Calculated properties

At the HSEsol level, a complex of substitutional Y on the Al site and substitutional Mg on the Al site (Y_Al–Mg_Al) in wurtzite AlN (most favourable atomic arrangement for each defect charge) (remark: not checked against measurements) shows a lowest principal value of the elastic dipole (positive if it expands the crystal) (charge -1, Fermi level at the valence band top) of 10.0 eV, a middle principal value of the elastic dipole (positive if it expands the crystal) (charge -1, Fermi level at the valence band top) of 29.6 eV and a highest principal value of the elastic dipole (positive if it expands the crystal) (charge -1, Fermi level at the valence band top) of 30.9 eV. At the HSE06 level, S on O's site next to interstitial F in monoclinic HfO2 (P21/c) (in its lowest form at each charge) (remark: not checked against measurements) shows a lowest principal value of the elastic dipole (positive if it expands the crystal) (charge +1, Fermi level at the valence band top) of 8.7 eV, a middle principal value of the elastic dipole (positive if it expands the crystal) (charge +1, Fermi level at the valence band top) of 19.2 eV and a highest principal value of the elastic dipole (positive if it expands the crystal) (charge +1, Fermi level at the valence band top) of 24.4 eV. According to r²SCAN, a complex of Zn on a lattice site and Se on a lattice site (Zn_Si–Se_Si) in diamond cubic Si (Fd-3m, cubic) (most favourable atomic arrangement for each defect charge) has a lowest principal value of the elastic dipole (positive if it expands the crystal) (charge +1, Fermi level at the valence band top) of -0.6 eV, a middle principal value of the elastic dipole (positive if it expands the crystal) (charge +1, Fermi level at the valence band top) of 6.0 eV and a highest principal value of the elastic dipole (positive if it expands the crystal) (charge +1, Fermi level at the valence band top) of 6.5 eV. At the r²SCAN level, a Si vacancy (V_Si) in sinoite (N2OSi2) (most favourable atomic arrangement for each defect charge) (remark: a doubtful state; the supercell may bias an open shell's anisotropy; not checked against measurements) shows a lowest principal value of the elastic dipole (positive if it expands the crystal) (charge +1, Fermi level at the valence band top) of -26.6 eV, a middle principal value of the elastic dipole (positive if it expands the crystal) (charge +1, Fermi level at the valence band top) of -8.2 eV and a highest principal value of the elastic dipole (positive if it expands the crystal) (charge +1, Fermi level at the valence band top) of 9.5 eV.